## a-InZnO (In:Zn = 5:1), O atom (bonded to 3 In; 3.83 Å from the defect) at an O vacancy holding two H (charge 0; as two H on metals; the missing O was bonded to 2 In and 1 Zn; nearest metals Zn at 1.9 Å, In at 2.2 Å, In at 2.4 Å, Zn at 3.2 Å and In at 3.4 Å)
DFT (r2SCAN) results
remark: not checked against measurements; a learned potential made the glass; the structure isn't a minimum in HSE06; with the core hole its sign may differ
initial-state O 1s binding energy relative to the average for oxygen in the defect-free film: -0.11 eV
defect-induced initial-state shift in the O 1s binding energy of the same atom: -0.01 eV

## AlMe2(OiPr) adsorbed on Si(111), with one CH3 on each top Si atom, coverage 0.87 per nm², intact
r²SCAN+rVV10 results
net QTAIM charge of the adsorbate: -0.01 e
change in vacuum level on adsorption: 0.11 eV

## GaN(10-10) (clean surface), O atom (bonded to H and C; donating an H bond to N) of intact adsorbed hexafluoroacetylacetone (enol), coverage 1.01 per nm²
r²SCAN ΔSCF on r²SCAN+rVV10 geometries results
remark: its lab check passed, but had no case like this; at best metastable, as a reacted form is lower
O 1s binding energy (referenced to the vacuum level of the adsorbate-free surface, calibrated to one measured line): 536.53 eV

## a-InZnO (In:Zn = 1:3), In atom (bonded to 5 O and 1 H; to 6 O without the defect; 2.20 Å from the defect) at an O vacancy holding one H (charge +1; as H on metal; the missing O was bonded to 1 In and 3 Zn; nearest metals Zn at 1.7 Å, Zn at 2.2 Å, In at 2.2 Å, Zn at 2.5 Å and Zn at 3.2 Å)
HSE06 on r²SCAN geometries results
remark: such values missed their lab check, which had only other elements; a learned potential made the glass; the sign means little, as η is near 1
¹¹⁵In NMR quadrupolar coupling parameter C_Q: 236 MHz

## a-As<sub>2</sub>Se<sub>3</sub>, reaction Se-Se + HCl → Se-Cl + H-Se of one molecule with one Se-Se bond, at one 2.35 Å bond picked for a low transition state and for a low product, with the attacked Se bonded to 1 Se and 1 As, and the leaving Se to 1 Se and 1 As at an angle of 92° to the bond
rev-vdW-DF2 on r²SCAN+rVV10 geometries results
remark: barely checked against measurements; a learned potential made the glass; probably about 0.2 eV too low, to judge by coupled cluster on molecules; the highest of 2 saddles
TS energy (relative to the isolated molecule and bare glass): 0.43 eV
barrier to reaction from the molecule's energetically most favourable state beside the bond: 0.38 eV

## pristine Ta(110), surface Ta atom (bonded to 2 H and 10 Ta, and to S of the adsorbate; 0.1 Å above the adsorbate-free surface's top heavy atom) beside reacted H2S (split into S (on Ta) and 2 × H (on Ta)), coverage 0.81 per nm²
RPBE ΔSCF on r²SCAN+rVV10 geometries results
remark: other products may be lower
Ta 4f7/2 binding energy (referenced to the Fermi level, calibrated to one measured line): 22.29 eV
E<sub>B</sub>(Ta 4f7/2) − E<sub>B</sub>(substrate Ta 4f7/2): 0.73 eV

## a-Al<sub>2</sub>O<sub>3</sub>/a-InGaZn<sub>4</sub>O<sub>7</sub> stack, Zn atom (bonded to 3 O at 1.91 to 1.97 Å and 1 F at 2.07 Å; bonded to the added F; 1.5 Å into the amorphous InGaZn4O7 from the interface) at an O vacancy with added F (charge +1; 0.3 Å into the amorphous Al2O3 from the interface) in a stack
HSE06 ΔSCF results
remark: atoms' shifts narrowly missed their lab check; one small model of the interface
E<sub>B</sub>(Zn 2p, with defect) − E<sub>B</sub>(Zn 2p, same atom without defect): 0.53 eV

## amorphous multicomponent oxide with In, Ga and Zn cations in a mole ratio of 1:1:2, O atom (bonded to 1 In, 1 Ga and 1 Zn; 2.93 Å from the defect) at an O vacancy with one H 2.4 Å away (charge -1; as H on metal; the missing O was bonded to 1 In, 1 Ga and 2 Zn; the metals nearest to the vacant site are Zn at 1.5 Å, Zn at 1.6 Å, In at 2.0 Å, Ga at 3.0 Å and Ga at 3.6 Å)
HSE06 on r²SCAN geometries results
remark: such values missed their lab check; a learned potential made the glass; it may ionize in a larger cell; metals trap two of the electrons, and in HSE06 such forms are almost never as stable as charge +1; includes a lasting rearrangement of the glass
¹⁷O quadrupole coupling C_Q (eQV_zz/h): 4.48 MHz